First-principles data

r2SCAN+rVV10//rev-vdW-DF2 run on dissociation of adsorbed RuOF4 into adsorbed RuF4 and O on C2H5-precovered Ru(0001) (4.9 C2H5 per nm²), supercell area of 1.02 nm² (remark: the same calculation in rev-vdW-DF2 missed its lab check on clean surfaces' barriers; the layer has a lower arrangement that the search missed; the saddle has no imaginary mode on a rigid slab; the search may have missed a lower arrangement of the layer; any barrier to entering the layer is left out) finished: ETS − E(gas-phase reactant) = -5.36 eV
rev-vdW-DF2 run on bond scission step CCHCHCHC* → CCHCHCC* + H* on the Al/Ir-terminated (110) facet of IrAl decorated with Al adatoms at 15.6 nm⁻², supercell area of 1.02 nm² (remark: this method missed its lab check on clean surfaces' barriers; the surface itself rearranges) finished: activation energy from the adsorbed reactant = 1.98 eV, reverse barrier height, Eb,rev, from products at infinite separation on the surface = 1.23 eV, ΔEa,app (covered − clean), with gas-phase reference states = 0.27 eV
RPBE ΔSCF on r2SCAN+rVV10 geometries run on pristine (001) facet of C54-type TiSi2, F atom (bonded to C; F-C 1.35 Å; one of 3 alike) of intact adsorbed hexafluoroacetylacetone (enol), 0.64 nm⁻² coverage (remark: not checked against measurements; the thin slab distorts; the surface is metastable, as it has a lower form) finished: core-level F 1s binding-energy shift (relative to F bonded to C in gaseous Hhfac, F-C 1.35 Å, after adding the adsorbate-free surface's work function) = -2.54 eV
HSE06+D3(BJ)//r2SCAN+rVV10 run on Mg_4 cluster on monolayer MoSe2, not reacted with the substrate (remark: the same calculation in r2SCAN+rVV10 missed its lab check; a larger cell may hold a lower, longer shape) finished: heaped or upright minus flat-lying energy difference = 0.24 eV
r2SCAN meta-GGA run on Rh2Si (space group Pnma), Co2Si prototype, b < a < c setting, pure shear stress on (010) along [100], other strains free to relax finished: length of the most stretched Rh–Rh bond at 14% shear strain = 3.090 Å, length of the most stretched Rh–Rh bond at 15.8% shear strain = 3.156 Å, length of the most stretched Rh–Rh bond at 17.5% shear strain = 3.215 Å
rev-vdW-DF2//r2SCAN+rVV10 run on otherwise clean GaAs(110), reaction CH3* + H* → CH4(g) (recombinative desorption) at two bonded surface atoms (Al-CH3 and As-H), 1.35 nm² cell (remark: not checked against measurements) finished: reaction energy to the separated products = 0.00 eV, energy change of reaction up to the adsorbed products = -0.15 eV, desorption energy E_des (gaseous product) = 0.15 eV
r2SCAN on HSE06 geometries run on α-alumina (space group R-3c), germanium–germanium complex (Ge_Al–Ge_Al), charge -1, spin 1/2, about C1 symmetry, nucleus: Ge with 6 O at 1.90 to 2.14 Å, part of the defect and with the most spin (remark: this charge is never the stable one) finished: ⁷³Ge NQCC (eQV_zz/h) = 35.0 MHz, Voronoi atomic spin population ρ = 0.402 electrons
G0W0@ωB97X-D3(BJ)//ωB97X-D3(BJ) run on gaseous Cu(NH2)2, name: diamidocopper (remark: not checked against measurements) finished: electron binding energy of occupied level 7, numbered downward from the highest with degenerate levels taken together = 10.8 eV, electron binding energy of occupied level 8, numbered downward from the highest with degenerate levels taken together = 11.1 eV, electron binding energy of occupied level 9, numbered downward from the highest with degenerate levels taken together = 11.3 eV, electron binding energy of occupied level 10, numbered downward from the highest with degenerate levels taken together = 11.6 eV, electron binding energy of occupied level 11, numbered downward from the highest with degenerate levels taken together = 12.5 eV, electron binding energy of occupied level 12, numbered downward from the highest with degenerate levels taken together = 12.6 eV